* Mg$_2$Al$_2$S$_3$Te$_2$ in P$\bar{3}$m1: r2SCAN hole mass (harmonic mean over directions) 0.372 m_e
* Zn6SeTe5 in Pmm2: r2SCAN hole mass (harmonic mean over directions) 0.256 m_e
* KHCl$_2$ in I4/mcm: PBEsol (remark: doubtful) hole mass (harmonic mean over directions) 1.304 m_e
* InGa$_4$Al$_3$N$_8$ in R3m: PBEsol hole mass (harmonic mean over directions) 0.621 m_e, shear modulus (Hill average) 97.64 GPa, Young's modulus (Hill average) 248.7 GPa, elastic constant C11 341.7 GPa, elastic constant C12 113.3 GPa
* Cs2KIrO6 in Fm-3m: PBEsol (remark: doubtful) hole mass (harmonic mean over directions) 4.996 m_e
* Ag2TiF6 in P-31m: PBEsol hole mass (harmonic mean over directions) 5.048 m_e
* CsPbIrH$_6$ in P3m1: r2SCAN hole mass (harmonic mean over directions) 2.607 m_e
* Ti2Rh2AsP in P-4m2: PBEsol hole mass (harmonic mean over directions) 0.595 m_e, shear modulus (Hill average) 61.99 GPa, Young's modulus (Hill average) 166.9 GPa, elastic constant C11 275.2 GPa, elastic constant C12 113.2 GPa
* InAl$_2$P$_2$As in Cm: TASK hole mass (harmonic mean over directions) 0.335 m_e
* Ba$_2$Al$_3$InSe$_4$Te$_4$ in Pm: PBEsol hole mass (harmonic mean over directions) 0.658 m_e, shear modulus (Hill average) 13.33 GPa, Young's modulus (Hill average) 34.03 GPa, highest zone-centre vibration of the computed cell 382.2 cm⁻¹, energy of mixing from BaAl2Se2Te2 and BaIn2Se2Te2 in the Cccm structure 4.593 meV/atom, Poisson's ratio (Hill average) 0.276
* Ga$_2$AsPS$_6$Se$_2$ in P1: PBEsol hole mass (harmonic mean over directions) 0.719 m_e, shear modulus (Hill average) 14.40 GPa, Young's modulus (Hill average) 35.32 GPa, highest zone-centre vibration of the computed cell 539.0 cm⁻¹, energy of mixing from GaAsS3Se and GaPS3Se in the P1 structure 0.975 meV/atom, Poisson's ratio (Hill average) 0.227
* BiAcRb$_2$S$_4$ in P2/m: r2SCAN hole mass (harmonic mean over directions) 0.822 m_e
* LaH$_2$Br in R$\bar{3}$m: LDA (VWN) hole mass (harmonic mean over directions) 0.543 m_e
* Ba$_2$Ga$_2$O$_5$ in Imma: r2SCAN (remark: doubtful) hole mass (harmonic mean over directions) 1.876 m_e
* Ra$_3$CaO$_4$ in Cmmm: optPBE-vdW (remark: doubtful) hole mass (harmonic mean over directions) 1.009 m_e
* In$_4$GaP$_4$As in I$\bar{4}$m2: mTASK hole mass (harmonic mean over directions) 0.207 m_e
* Li$_3$NbSe$_3$Te in R3m: PBEsol (remark: doubtful) hole mass (harmonic mean over directions) 1.425 m_e
* half-Heusler HfRhAs in F$\bar{4}$3m: PBEsol hole mass (harmonic mean over directions) 0.233 m_e, shear modulus (Hill average) 60.75 GPa, Young's modulus (Hill average) 162.5 GPa, elastic constant C11 228.4 GPa, elastic constant C12 136.0 GPa
* GaAl2BSb4 in Pm: optPBE-vdW (remark: doubtful: the gap is so narrow that the bands may be inverted) hole mass (harmonic mean over directions) 0.072 m_e
* K$_2$GaH$_5$ in P4/mmm: vdW-DF3-opt1 hole mass (harmonic mean over directions) 0.668 m_e, shear modulus (Hill average) 16.16 GPa, Young's modulus (Hill average) 39.22 GPa, elastic constant C11 45.88 GPa, elastic constant C12 1.03 GPa
* monoclinic ordered ZnS$_{0.25}$Se$_{0.25}$Te$_{0.5}$ in #8: LDA hole mass (harmonic mean over directions) 0.181 m_e
* CaTiIrIn in F$\bar{4}$3m: PBEsol (remark: doubtful) hole mass (harmonic mean over directions) 1.131 m_e
* CaMgAsBr in P4/nmm: LDA hole mass (harmonic mean over directions) 0.916 m_e
* Ti$_2$Ni$_2$GeSi in R3m: r2SCAN hole mass (harmonic mean over directions) 0.933 m_e